Computed values

## monoclinic gallia, (Ca_{Ga} + Li_{Ga}) complex, charge -2, spin 1/2, on the Ga site with 4 O at a mean 1.84 Å and the Ga site with 6 O at a mean 2.00 Å, about C1 symmetry, nucleus: Ga with 6 O at 1.84 to 2.12 Å, 4.14 Å from the atom with the most spin
r2SCAN on HSE06 geometries results
remark: the isotropic part lacks core polarization; in a test radical the isotropic part was over 25% off the all-electron value
A_iso(⁶⁹Ga): -12.3 MHz
dipolar hyperfine coupling T(⁶⁹Ga) (A∥ = A_iso + 2T): 0.85 MHz

## ferroelectric lithium metatantalate, Cu_{Ta}
r²SCAN results
remark: the spin is unsure
local magnetic moment on the Cu atom in charge state +2, within its PAW sphere: 0.94 μ_B
local magnetic moment on the Cu atom in charge state -2, within its PAW sphere: 0.99 μ_B
local magnetic moment on the Cu atom in charge state -3, within its PAW sphere: 0.69 μ_B

## one Pd atom filling a single Cu vacancy 1.0 Å beneath the Al-terminated (001) facet of CuAl2 (θ)
rev-vdW-DF2 results
remark: this method missed its lab check on pure metals
substitution energy E_sub (Pd on the Cu site, elemental solid reference states): -1.39 eV
seg. energy (ref. like site at depth 3.5 Å, negative favors this site): -0.16 eV

## originally adsorbate-free Si(100) with buckled dimer rows in p(2×2) order, with 13.5 S nm⁻² added by adsorption, reaction S(g) → S(surface), in-plane supercell area: 1.18 nm2
RPBE//r2SCAN+rVV10 results
remark: r2SCAN+rVV10 missed its lab check on metals; a rebuilt layer, which a real surface needn't reach
mean energy change of the reaction on going from zero to this coverage: -4.13 eV

## gas-phase ligand exchange Ir(acac)3 + AlH3 → IrH(acac)2 + AlH2(acac), acac: acetylacetonate
transition-state theory with Eckart tunneling on ωB97M-V//ωB97X-D3(BJ) results
remark: not checked against measurements; in ωB97M-V at 300 °C it's limited by collisions, so only an upper bound; part of the path wasn't followed, so the barrier may be higher; a far lower saddle may exist; overstated, as the saddle lies below the reactants
log10 P_rxn (per collision, T = 100 °C, high-pressure limit): 0.0
log10 P_rxn (per collision, T = 200 °C, high-pressure limit): 0.0
log10 P_rxn (per collision, T = 300 °C, high-pressure limit): -0.1
log10 P_rxn (per collision, T = 400 °C, high-pressure limit): -0.3

## wurtzite aluminium nitride, (Li_{Al} + Sc_{Al}) complex, charge 0, spin 1, about Cs symmetry, nucleus: N with 3 Al at 1.88 to 1.91 Å and 1 Li at 2.16 Å, with the most spin, mean of 2 alike
PBEsol on HSE06 geometries results
¹⁴N Fermi contact hyperfine constant: 6.48 MHz
¹⁴N anisotropic hyperfine constant b (A∥ = a + 2b): 12.7 MHz
quadrupolar coupling constant C_Q for nitrogen-14: 3.85 MHz
site spin magnetisation (Voronoi-cell integration): 0.557 electrons

## amorphous In-Ga oxide (In:Ga = 3:1), O atom (neighbours Ga at 1.87 Å (which has 5 O), Ga at 1.92 Å (4 O), In at 2.33 Å (6 O), In at 2.45 Å (6 O); 1.84 Å from the defect) at an O vacancy (charge +2; the missing O was bonded to 3 In and 1 Ga; nearest metals In at 2.1 Å, Ga at 2.4 Å, In at 2.5 Å, In at 2.7 Å and Ga at 3.3 Å)
r2SCAN with a full core hole results
remark: such values missed their lab check; a learned potential made the glass
O K-edge absorption onset shift relative to the same atom without the defect: -0.08 eV
O K-edge absorption centroid shift relative to the same atom without the defect: -0.16 eV

## reaction of TaBr4F with HF to form TaBr3F2 and HBr in the gas phase
transition-state theory with Eckart tunneling on r2SCAN-D4//ωB97X-D3(BJ) results
remark: the same calculation in ωB97M-V missed its lab check on rates
base-10 logarithm of the limiting high-pressure rate constant k_∞ in cm³ molecule⁻¹ s⁻¹ at 100 °C: -10.9
base-10 logarithm of the limiting high-pressure rate constant k_∞ in cm³ molecule⁻¹ s⁻¹ at 200 °C: -11.3
base-10 logarithm of the limiting high-pressure rate constant k_∞ in cm³ molecule⁻¹ s⁻¹ at 300 °C: -11.6
base-10 logarithm of the limiting high-pressure rate constant k_∞ in cm³ molecule⁻¹ s⁻¹ at 400 °C: -11.7